Simulation summary

According to BLYP, TaSiAs (P4/nmm) has a lowest optical phonon frequency at Γ (imaginary shown as negative) of 92.11 cm⁻¹.
At the AM05 level, CoPtPdNi (Cmmm) shows a N(E) within ~0.2 eV of E$_F$ of 1.274 states/eV per atom, a spin polarization around the Fermi energy of -62.93 % and a maximum site-projected spin moment of 1.943 μB.
At the r2SCAN+D3(BJ)-ATM level, a nanosheet of SnSeTe (remark: doubtful) shows a valence band maximum below the vacuum level of 5.2 eV.
According to DFT (r2SCAN), rhombohedral CdBe$_4$S$_5$ (R3m) has a formation energy of -1.0 eV/atom.
At the DFT-PBEsol level, orthorhombic ZrTeO$_4$ (Cmmm) shows a lowest optical phonon frequency at Γ (imaginary shown as negative) of -239.9 cm⁻¹.
According to PET-OMAD-S (machine-learned potential), orthorhombic MgZn$_5$Te$_6$ (Pmm2) has a formation energy of -0.5 eV/atom.
According to DFT-PBEsol, α-Sn (Fd-3m) has a D(E$_F$) of 0.064 states/eV per atom.
At the r2SCAN+D3(BJ)-ATM level, CdSc2SnO6 (P-6m2) shows an average volume per atom of 13 Å3/atom.